Simulation summary

Q: What does harmonic transition-state theory on RPBE//rev-vdW-DF2 give for CF₂CCHCCF_ads → CCCHCCF₂_ads + F_ads on aluminum-terminated theta-phase CuAl₂(001) (remark: the saddle has no imaginary mode on a rigid slab; the saddle is mainly another motion than the bond's breaking)?
A: The log10 of the forward rate constant in s⁻¹ (200 °C) is 10.1, the log10 of the forward rate constant in s⁻¹ (300 °C) is 10.5, the log10 of the forward rate constant in s⁻¹ (400 °C) is 10.7, the log10 of the backward rate constant in s⁻¹ (300 °C, per site at unit coverages) is -5.3 and the log10 of the reaction probability per collision from the gas (300 °C) is 0.0.

Q: What does LAK on r2SCAN geometries give for an In atom (bonded to 5 O; 3.15 Å from the defect) at interstitial H (charge -1; as H on metal; nearest metals Zn at 1.7 Å, In at 1.7 Å, Zn at 2.5 Å, In at 3.1 Å and In at 3.3 Å) in In-Ga-Zn oxide (amorphous, 5:1:3 metal atomic ratio) (remark: such values missed their lab check, which had only other elements; a learned potential made the glass; usually not the lowest form at this charge)?
A: The quadrupole coupling C_Q of ¹¹⁵In is -209 MHz.

Q: What does CCSD(T)//ωB97X-D3(BJ) give for the fragmentation of gaseous YBr₂(NH₂) into YBr₂ and NH₂⁻ upon electron capture (remark: not checked against measurements)?
A: The thermochemical threshold energy at 0 K is 3.65 eV.

Task: estimate the LC-ωPBE-D3(BJ)/SMD//B3LYP-D4 result for the aqueous cleavage of the Si-H bond of Si(GeH3)(SiH3)2-H (a cluster model of SiGe) by F⁻ (3 further explicit waters, etchant at 1 mol/L, associative path) (remark: this method missed its lab check; the change with temperature is unreliable).
Answer: log10 of the Eyring rate per bond in s⁻¹ (80 °C, 1 mol/L of etchant) -8.9

Task: estimate the r2SCAN with semicore states result for an O atom (bonded to 3 In and 1 Zn at 1.99 to 2.26 Å) in In-Ga-Zn oxide (amorphous, 4:2:3 metal atomic ratio) (defect-free, quenched sample 2) (remark: such values missed their lab check; a learned potential made the glass).
Answer: quadrupole coupling C_Q of ¹⁷O 2.22 MHz

Q: What does PBEsol ΔSCF on r2SCAN+rVV10 geometries give for an N atom (in C6H16HfN2; bonded to 2 C and Hf, and to Hf of the surface) of the adsorbed product of the step O-H* + O-Hf(NEtMe)3* → (O)2Hf(NEtMe)2* + HNEtMe (earlier: Hf(NEtMe)4 binds at O-H and loses NEtMe as HNEtMe) on hydroxylated monoclinic HfO2(001), with 7.6 bridging OH per nm² (coverage 0.95 per nm²) (remark: not checked against measurements; the product may have lower forms)?
A: The core-level N 1s binding-energy shift (relative to N bonded to 2 C and Hf in gaseous Hf(NEtMe)4) is 0.02 eV.

Task: estimate the scalar-relativistic MP2 result for an isolated pair of neutral Sr and Cs atoms (lowest electronic state found, relative to the separate atoms) (remark: not checked against measurements).
Answer: interaction energy (1 Å apart) 278.6 eV, interaction energy (1.1 Å apart) 195.3 eV, interaction energy (1.2 Å apart) 139.2 eV, interaction energy (1.3 Å apart) 100.0 eV, interaction energy (1.4 Å apart) 72.70 eV and interaction energy (1.5 Å apart) 53.02 eV

Q: What does HSE06 on r2SCAN geometries give for an O atom (bonded to 2 In and 1 Zn; 2.97 Å from the defect) at interstitial H (charge -1; as H on metal; nearest metals In at 1.9 Å, In at 2.1 Å, In at 3.6 Å, In at 3.7 Å and In at 3.8 Å) in amorphous In-Zn-O with In:Zn = 2:1 (remark: such values missed their lab check; a learned potential made the glass; usually not the lowest form at this charge)?
A: The quadrupole coupling C_Q of ¹⁷O is 5.15 MHz.